Formula & Case & Method & Remark & Result \\
\hline
Si(100)-(2×1):H with H–Si–Si–H dimers & Al atom (in C2H6Al; bonded to 2 C, and to Si of the surface) of the adsorbed product of the step Si-H* + AlMe3 → Si-AlMe2* + CH4, at a coverage of 0.85/nm² & r²SCAN ΔSCF on r²SCAN+rVV10 geometries & not checked against measurements; the product may have lower forms & Al 2p3/2 core-level shift vs. Al bonded to 3 C in gas-phase Al(CH3)3 -1.29 eV; initial-state part of the Al 2p3/2 shift (relative to Al bonded to 3 C in gaseous AlMe3) 0.94 eV; final-state (screening) part of the Al 2p3/2 shift (relative to Al bonded to 3 C in gaseous AlMe3) -2.23 eV \\
gaseous MoCpMe(CO)3 & name: tricarbonyl(cyclopentadienyl)(methyl)molybdenum & ωB97M-V//ωB97X-D3(BJ) & - & Mo 4d contribution to the orbital from which the electron is removed in vertical ionisation 62 %; O 2p contribution to the orbital from which the electron is removed in vertical ionisation 17 %; C 2p contribution to the orbital from which the electron is removed in vertical ionisation 16 %; RMS radius of the vertically ionized orbital 1.8 Å \\